According to r2SCAN meta-GGA, ZrRh (space group Cmmm) has a density of states within about 0.4 eV of the Fermi level of 0.820 states/eV per atom.
At the AM05 level, Ti2Cr (space group I4/mmm) shows a density of states within about 0.4 eV of the Fermi level of 1.646 states/eV per atom.
According to r2SCAN meta-GGA, MnCoPtAl (space group F-43m) has a density of states within about 0.4 eV of the Fermi level of 0.228 states/eV per atom, a spin polarisation near the Fermi level of 65.18 % and a largest spin moment on one atom of 3.585 μB.
According to HSE06 hybrid DFT, Ti2Ir2SiGe (space group P-6m2) has a density of states within about 0.4 eV of the Fermi level of 0.528 states/eV per atom.
According to AM05, Zr4In2AlGa (space group Cmmm) (1/1 superlattice) has a density of states within about 0.4 eV of the Fermi level of 0.702 states/eV per atom.
According to WC, CoZnSn (space group Amm2) has a density of states within about 0.4 eV of the Fermi level of 0.637 states/eV per atom.
According to DFT (PBEsol), MoCr5Al2 (space group P-4m2) has a density of states within about 0.4 eV of the Fermi level of 0.654 states/eV per atom.
At the HSE06 hybrid DFT level, Mo2Ni3Pt3 (space group R-3m) (2/2 superlattice) shows a density of states within about 0.4 eV of the Fermi level of 0.818 states/eV per atom.
According to DFT (PBEsol), Ir4Rh (space group I4/m) has a density of states within about 0.4 eV of the Fermi level of 1.015 states/eV per atom.
According to TPSS, L10 VIr (space group P4/mmm) has a density of states within about 0.4 eV of the Fermi level of 1.072 states/eV per atom.
According to vdW-DF-cx, VCo2Si3 (space group R3m) has a density of states within about 0.4 eV of the Fermi level of 0.492 states/eV per atom.
At the mTASK level, ScTlCu2O4 (space group P-3m1) (1/1 superlattice) shows a density of states within about 0.4 eV of the Fermi level of 0.355 states/eV per atom.
According to SCAN, HfRhPdAg (space group Pmmm) has a density of states within about 0.4 eV of the Fermi level of 0.239 states/eV per atom.
At the r2SCAN meta-GGA level, Co2NiPtCu6 (space group Pm) shows a density of states within about 0.4 eV of the Fermi level of 0.533 states/eV per atom, a spin polarisation near the Fermi level of -26.97 % and a largest spin moment on one atom of 1.957 μB.
According to r2SCAN meta-GGA, Ni3HgAlGa (space group Pmmm) (1/1 superlattice) has a density of states within about 0.4 eV of the Fermi level of 0.457 states/eV per atom.
At the r²SCAN+D3(BJ) level, NbSeS (space group R3m) (1/1 superlattice) shows a density of states within about 0.4 eV of the Fermi level of 0.533 states/eV per atom.